[GGA-PBEsol] ScMo5 in C2/m, at 12 GPa: lowest optical phonon frequency at Γ (imaginary shown as negative) = 161.8 cm⁻¹
[PET-OMat-S+D3(BJ) (machine-learned potential)] Ga2STe in #164, [1-100], [0001] shear strain component = +2.25%: lowest optical phonon frequency at Γ (imaginary shown as negative) = 18.77 cm⁻¹
[MACE-MPA-0 (machine-learned potential)] Co4Si in I4/m, -0.5% uniaxial strain along [001]: lowest optical phonon frequency at Γ (imaginary shown as negative) = 169.0 cm⁻¹
[SG4] GaAl5N5P in R3: lowest optical phonon frequency at Γ (imaginary shown as negative) = 162.4 cm⁻¹
[HISS] LiRh in #187: lowest optical phonon frequency at Γ (imaginary shown as negative) = 179.2 cm⁻¹
[r²SCAN] Co5Li in #123: lowest optical phonon frequency at Γ (imaginary shown as negative) = 97.50 cm⁻¹
[r²SCAN] AlCrH6 in #148: lowest optical phonon frequency at Γ (imaginary shown as negative) = 278.6 cm⁻¹
[r²SCAN] CHf3N3Zr in #221: lowest optical phonon frequency at Γ (imaginary shown as negative) = 151.2 cm⁻¹
[r²SCAN] KY2NbO6 in C2/m: lowest optical phonon frequency at Γ (imaginary shown as negative) = 98.04 cm⁻¹
[GGA-PBEsol] CaGeSr in #216: lowest optical phonon frequency at Γ (imaginary shown as negative) = 134.6 cm⁻¹
[GGA-PBEsol] Ba3Te6Ti2 in #139: lowest optical phonon frequency at Γ (imaginary shown as negative) = 25.16 cm⁻¹
[optPBE-vdW] HgSSeZn in #160, -0.5% equibiaxial strain in (0001): lowest optical phonon frequency at Γ (imaginary shown as negative) = 17.31 cm⁻¹